Simulation summary

r2SCAN+rVV10//rev-vdW-DF2 run on formation of Hacac* and Mo(acac)* from Mo(acac)2* and H* on Mo(111), Hacac: acetylacetone (enol), acac: acetylacetonate (remark: the same calculation in rev-vdW-DF2 missed its lab check; a much lower path may exist; only an estimate, as no saddle converged) finished: barrier height from the separately adsorbed reactants = 4.36 eV
r2SCAN+rVV10//rev-vdW-DF2 run on the reaction Hf(NH2)I3* + H* → Hf(NH2)I2* + HI* on Hf/N-terminated HfN(100) (remark: the same calculation in rev-vdW-DF2 missed its lab check; freeing the products takes more than this barrier; a reactant or product has no intact minimum) finished: barrier height from the separately adsorbed reactants = 3.03 eV
rev-vdW-DF2 run on the reaction RuCl2(CO)3* + Si* → RuCl(CO)3* + SiCl* on Ru(0001) precovered with 12.6 Si per nm², 1.59 nm² cell (remark: this method missed its lab check on clean surfaces' barriers; the surface itself rearranges; an adsorbed state may be short-lived; it may split as it lands; the layer has a lower arrangement that the search missed; the barrier may be far too high, as the path may not begin at the reactant's lowest pose; the search may have missed a lower arrangement of the layer) finished: barrier height from the separately adsorbed reactants = 0.89 eV
optB88-vdW//rev-vdW-DF2 run on reaction H2* + Cl* → HCl* + H* on Si-terminated PtSi(011) (axes b < a < c) precovered with 6.3 Cl per nm², in-plane cell area 1.58 nm² (remark: the same calculation in rev-vdW-DF2 missed its lab check on clean surfaces' barriers; the layer rearranges into a higher form than its reference, and a lower one may exist) finished: barrier height from the separately adsorbed reactants = 0.90 eV
optB88-vdW//rev-vdW-DF2 run on reaction Ir(acac)* + O* → Ir* + CH3C(O)2CHC(CH3)O* on Ir(100), acac: acetylacetonate (remark: the same calculation in rev-vdW-DF2 missed its lab check) finished: barrier height from the separately adsorbed reactants = 1.52 eV
optB88-vdW//rev-vdW-DF2 run on AlH(CH3)2I* + Cu* → Al(CH3)2I* + CuH* step on Al/Cu-terminated θ-phase CuAl2(101) (remark: the same calculation in rev-vdW-DF2 missed its lab check; a bond is so stretched that an adsorbate may be little more than its pieces; further bonds break past the saddle) finished: barrier height from the separately adsorbed reactants = 0.45 eV
rev-vdW-DF2 run on bimolecular surface step from Al(CH3CH(CH2)CH3)2* + TiI4* to Al(CH3CH(CH2)CH3)2I* + TiI3* on Al3Ti(110) terminated by Al atoms (remark: this method missed its lab check) finished: barrier height from the separately adsorbed reactants = 0.63 eV
RPBE//rev-vdW-DF2 run on the reaction HCOOH* + F* → HCOO* + HF* on Rh(111) precovered with 9.9 F per nm², 1.01 nm² cell (remark: only an estimate, as no saddle converged) finished: barrier height from the separately adsorbed reactants = 0.70 eV